{"formula": "fluorinated m-HfO₂(1̄11) with 18.3 F/nm²", "case": "ligand transfer F* + HCOOH → HCOO* + HF, which hands HCOO to a top Hf atom (originally bonded to 5 F and 3 O), 1.31 nm² cell", "xc": "r2SCAN+rVV10", "remark": "the product has a lower form; the starting site has a lower form; the surface is metastable, as it has a lower form", "new O–Hf bond length in the product [Å]": 2.30}